Computed values

DFT (PBEsol) run on (334)[1-10] symmetric tilt grain boundary in MoSi2 with the C11b structure (remark: not checked against measurements) finished: specific grain boundary energy = 2.168 J/m2